DFT results

Pu2Ni2Sn in P4/mbm, (100) surface, 3.5 Å film | DFT-LDA (remark: not the ground state) | WF 3.2 eV
Sn2TiS4TeSe in Cm | vdW-DF-C09 | V/N 24 Å^3/atom
TiIr2In in I4/mmm, no. 139 | BEEF-vdW | electronic DOS in a window of about ±0.4 eV centered on the Fermi energy 0.320 states/eV per atom
clinopyroxene CaZnGe2O6 in C2/c, (001) surface, 10.5 Å film | r2SCAN meta-GGA | calculated minimum direct energy gap 3.319 eV
TiMo6 (100) surface in Fmmm, no. 69, 4.7 Å film | GGA-PBEsol | WF 4.0 eV
Co2AlSi2 in P-3m1, Li substituting for Co, 1 in 12 | HSE06 hybrid DFT | substitutional energy 0.9 eV
Ba6Mo3WO18 in R3 | PET-OMAD-S (machine-learned potential) | S-wave velocity of the polycrystalline material 2.067 km/s | Debye temperature ΘD from the average sound velocity 283.4 K
La3Pd2CuAl3 in P-62m | GGA-PBEsol | V/N 21 Å^3/atom
HfNi2Si2 (100) surface in I4/mmm, no. 139, 3.7 Å film | r2SCAN meta-GGA | surface energy 2.2 J/m2
Zr6C2O (010) surface in Pnnm, no. 58, 5.6 Å film | r2SCAN meta-GGA | average nearest-neighbor distance ⟨dNN⟩ 2.206 Å | slab thickness between the outermost nuclei 4.328 Å | shortest interatomic distance d_min 2.141 Å
RuCoGa2 (110) surface in Fm-3m, no. 225, 6.2 Å film | GGA-PBEsol | electronic DOS in a window of about ±0.2 eV centered on the Fermi energy 1.050 states/eV per atom | DOS spin polarization near EF -38.27 % | highest spin moment of any atom 0.722 Bohr magnetons
Ag2GaAl4 in R-3m, no. 166 | HSE06 hybrid DFT | electronic DOS in a window of about ±0.4 eV centered on the Fermi energy 0.276 states/eV per atom
AgIn2Sn2 in I4mm, (100) surface, 13.0 Å film | HSE06 hybrid DFT | electronic DOS in a window of about ±0.2 eV centered on the Fermi energy 0.394 states/eV per atom
ZrPt2S2Te4 in P3m1, no. 156, neutral sulfur vacancy (V_S) (site 2 of 2), 36-atom cell, from the pure elements | PET-OMat-S (machine-learned potential) (remark: doubtful: it includes the strain energy of another functional's geometry) | E_f 1.3 eV
VO (11-20) surface in R-3m, no. 166, 9.2 Å film | r2SCAN meta-GGA (remark: doubtful) | surface energy 0.3 J/m2
Rb3InI4 in Cmmm | HSE06 hybrid DFT | calculated largest gap near EF 3.751 eV | calculated gap between the highest occupied and lowest unoccupied levels 3.751 eV
Mg2GeO4 in Fd-3m, no. 227 | MACE-MPA-0 (machine-learned potential) | E_form -2.5 eV per atom
montebrasite (LiHAlPO5), substitutional tin impurity at the phosphorus site (Sn_P), 1 in 4 | r2SCAN+D3(BJ) | substitutional energy 7.2 eV
ZrFe4Si2 in P42/mnm, (100) surface, 10.3 Å film | GGA-PBEsol | WF 4.7 eV
stannite Cu2ZnGeS4 in I-42m, Pb substituting for Zn, 1 in 4 | r2SCAN meta-GGA | lattice parameter along the a axis 5.412 Å | c-axis lattice parameter 10.53 Å | average nearest-neighbor distance at the 4-coordinate dopant site 2.737 Å | relative change in volume per atom 4.054 %
alpha-Rb2Te (001) surface in Pnma, no. 62, 10.9 Å film | HSE06 hybrid DFT | electron affinity χ 1.3 eV [experiment: Rb2Te (phase not stated): electron affinity 0.5 eV]
Cd3Hg2Te5 in Cm, no. 8, substitutional chlorine impurity at the tellurium site (Cl_Te) (next to 4 Cd), 1 in 15 | r2SCAN meta-GGA | lattice parameter along the a axis 8.051 Å | lattice constant b 23.13 Å | c-axis lattice parameter 4.672 Å | average nearest-neighbor distance at the 4-coordinate dopant site 2.885 Å | relative change in volume per atom 0.393 %
MoRh5Ga4 in P4/mmm, no. 123 | r2SCAN meta-GGA | E_form -0.6 eV per atom
SrSnO3 in Imma, no. 74, substitutional silicon impurity at the tin site (Si_Sn), 25% Si | HSE06 hybrid DFT | lattice parameter along the a axis 5.583 Å | lattice constant b 7.880 Å | c-axis lattice parameter 5.612 Å | average nearest-neighbor distance at the 6-coordinate dopant site 1.850 Å | relative change in volume per atom -6.474 %